Crystal	System	Method	Remark	Result
Σ65 (11 3 0)[001] symmetric tilt grain boundary in bcc Ta	-	PBEsol	the same calculation in r2SCAN missed its lab check	interfacial energy of the grain boundary 1.532 J/m^2
α-quartz SiO2(0001) with 9.7 geminal silanols per nm²	reaction O-H* + HfCl4 → O-HfCl3* + HCl (first ligand exchange), 1.44 nm² cell	RPBE//r2SCAN+rVV10	not checked against measurements	adsorption energy before reaction, E(adsorbed) − E(separated) 0.47 eV; ΔE_rxn from the separated reactants to the separated products 0.58 eV; energy of the separated products relative to the separated reactants, at the best site found 0.35 eV; reaction energy to the adsorbed product state, referenced to the separated reactants, before desorption 0.76 eV; energy required to desorb the gaseous product -0.18 eV